First-principles data

| formula | symmetry | system | functional | remark | result |
|---|---|---|---|---|---|
| amorphous indium gallium zinc oxide with an atomic ratio of In:Ga:Zn = 2:2:1 | - | In atom (bonded to 6 O at 2.12 to 2.43 Å), undefected host, quenched structure no. 3 | HSE06 on r2SCAN geometries | such values missed their lab check, which had only other elements; a learned potential made the glass | quadrupole coupling C_Q of ¹¹⁵In 179 MHz |
| gas-phase electron-impact dissociative ionization e + SnCl(OH) → Sn(OH)⁺ + Cl + 2e | - | - | r2SCAN-D4//ωB97X-D3(BJ) | not checked against measurements | thermochemical threshold energy at 0 K 10.99 eV |
| an isolated pair of neutral Ni and Nb atoms | - | lowest electronic state found, positive if the Nb end is positive | scalar-relativistic r2SCAN | - | dipole moment (0.25 Å apart) -1.11 D; dipole moment (0.3 Å apart) 1.59 D; dipole moment (0.35 Å apart) 0.67 D; dipole moment (0.4 Å apart) -0.55 D; dipole moment (0.45 Å apart) 2.95 D; dipole moment (0.5 Å apart) 2.25 D |
| gas-phase electron-impact dissociative ionization e + AlF2Br → AlFBr⁺ + F + 2e | - | - | CCSD(T)//ωB97X-D3(BJ) | not checked against measurements | thermochemical threshold energy at 0 K 14.66 eV |
| Si27C18O45H54 model of porous organosilicate glass (SiCOH) with two methyls for every three silicon atoms | - | one H2 molecule, min.-energy site, 1 cell, d(center–nearest atom) = 2.7 Å in pristine glass, min. contact d(H···H) = 2.56 Å | r2SCAN+rVV10 | not checked against measurements; the glass is a bond-switching model | solution energy (from the free gas, negative if bound) -0.08 eV; zero-point correction to the solution energy 0.05 eV |
| an extra Li atom in hydrogenated amorphous carbon (a-C:H) with 36% H | - | charge 0, mean over cells | r2SCAN+rVV10 on r2SCAN geometries | not checked against measurements; the glass is a bond-switching model; charge or spin leaves the guest in some cells | barrier to migrate 10 Å from its lowest site 1.31 eV |
| AlMe3 adsorbed on amorphous SiO2 with 2.1 OSiMe3 and 2.1 OH per nm² | - | undissociated, 0.69 molecules/nm² | r2SCAN+rVV10 | distant slab atoms move, so it may depend on the cell's size; one small patch, and a learned potential made the glass; the surface is metastable, as it has a lower form | net Bader charge on the adsorbate 0.02 e; vacuum level shift on adsorption 0.44 eV |
| thermal ALD of RhSi on silicon-terminated RhSi(011) (MnP structure type, b < a < c) with Rh(CH2CHCH2)(CO)2 as the precursor followed by the co-reactants SiH4 and then H2 | - | doses: 10 Pa for 2 s then 100 Pa for 10 s then 100 Pa for 10 s, with 5 s purges | a mean-field microkinetic model on optB88-vdW//rev-vdW-DF2 (worse than guessing on published processes) | this model missed its lab check; growth from the precursor alone may be false; the model has no sink for the precursor's carbon, so any that stays limits growth; no growth of RhSi, with solid SiO2 favoured; that may be false, as this functional puts deposition too far uphill; not yet steady | net Rh growth per cycle (100 °C) 0.012 atoms/nm²; net Si growth per cycle (100 °C) 0.017 atoms/nm² |
| H3PO4-aided B-O hydrolysis step in the aqueous etching of borosilicate glass (cluster model B(OH)F-OSi(OH)3) | - | extra explicit waters: 3, etchant: 1 M, mechanism: associative | r2SCAN-D4/SMD//B3LYP-D4 | this method missed its lab check | Gibbs energy of the reactant complex relative to the separated reactants (25 °C) 1.4 kJ/mol; Gibbs energy of the first transition state relative to the separated reactants (B-O forms, 25 °C) 20.0 kJ/mol; Gibbs energy of the first intermediate relative to the separated reactants (adduct, 25 °C) -9.1 kJ/mol; Gibbs energy of the second intermediate relative to the separated reactants (adduct, 25 °C) 2.5 kJ/mol; Gibbs energy of the third transition state relative to the separated reactants (B-O breaks and H transfer, 25 °C) 36.4 kJ/mol; Gibbs energy of the product complex relative to the separated reactants (25 °C) 9.3 kJ/mol |
| ZnO | - | Mo on the Zn site (Mo_Zn), lowest-energy structure taken separately for each charge | hybrid DFT (HSE06) | not checked against measurements | relaxation volume (charge +3, Fermi level at the valence band top) 17.9 Å³; relaxation volume (charge +3, Fermi level at the conduction band bottom) 25.7 Å³; slope of the formation energy with tensile biaxial strain in the (001) plane (charge +3, Fermi level at the valence band top) -260 meV/%; slope of the formation energy with tensile strain under uniaxial stress along [100] (charge +3, Fermi level at the valence band top, minimum over orientations) -74 meV/%; slope of the formation energy with tensile strain under uniaxial stress along [100] (charge +3, Fermi level at the valence band top, maximum over orientations) -71 meV/% |
| clean (110) surface of tungsten | - | reaction MoO2(acac)2 → C10H13MoO6* + H* (by C-H scission; MoO2(acac)2 = bis(acetylacetonato)dioxomolybdenum) at a full inhibitor layer of aniline (bound by aniline → C6H6N* + ½ H2; 2.0 per nm²), less one molecule per cell,, at a gas pressure of 10 Pa, in a 1.48 nm² simulation cell | transition-state theory on rev-vdW-DF2//r2SCAN+rVV10 | not checked against measurements; with estimated vibrations | Arrhenius activation energy of the reaction from the adsorbed state (250 °C) 0.24 eV; log10 of the rate constant of the reaction from the adsorbed state in s⁻¹ (250 °C) 10.8; log10 of the reverse rate constant in s⁻¹ (250 °C) 4.7; log10 of the reaction probability per collision (250 °C) 0.0 |
| amorphous HfO2 with 6.7 OH per nm² | - | reaction O-H* + HfCl4 → O-HfCl3* + HCl at a full inhibitor layer of aniline (bound by aniline + OH* → C6H6N* + H2O; 4.2 per nm²), 1.19 nm² cell, gas at 10 Pa | transition-state theory on r2SCAN+rVV10 | not checked against measurements; one patch of a glass that a learned potential made; with estimated vibrations | log10 of the rate constant of desorption of the gaseous product in s⁻¹ (250 °C) 12.5; log10 of the reaction probability per collision (250 °C) -10.9 |
| low-density a-InGaZnO4 (ρ = 5.53 g/cm³) | - | Zn atom (bonded to 4 O; 2.81 Å from the defect) at interstitial H (charge +1; as a hydroxyl; nearest metals Zn at 2.3 Å, Ga at 2.4 Å, Zn at 2.8 Å, Zn at 2.9 Å and Zn at 3.1 Å) | LAK on r2SCAN geometries | such values missed their lab check; a learned potential made the glass | quadrupole coupling C_Q of ⁶⁷Zn 14.2 MHz |
| two H trapped at one O vacancy in amorphous In–Ga–Zn–O with an In:Ga:Zn cation ratio of 5:1:6 | - | Fermi level at the conduction-band minimum, relative to ½O2 and ½H2 | DFT (r2SCAN) | a learned potential made the glass; not checked against measurements | standard deviation over sites of the formation energy (charge +2) 0.44 eV |
| 4-atom copper nucleus on the surface of monolayer MoS2 | - | lowest-energy 2D structure, lying flat | r2SCAN+rVV10 | - | shortest Cu-Cu distance within the cluster 2.27 Å; shortest distance to a surface S atom 2.18 Å; net Bader charge on the cluster 0.61 e; net Hirshfeld spin moment on the cluster 0.0 μB; adhesion energy against the free cluster frozen in this shape (positive if bound) 2.91 eV |
| RhB | P63/mmc | r2SCAN structure | DFT-PBEsol | - | ballistic conductance per area (across the (0001) plane) 0.495 ×10¹⁵ S/m²; ballistic conductance per area (across the (10-10) plane) 0.354 ×10¹⁵ S/m²; ballistic conductance per area (across the (11-20) plane) 0.361 ×10¹⁵ S/m²; ballistic conductance per area (across the (10-11) plane) 0.427 ×10¹⁵ S/m² |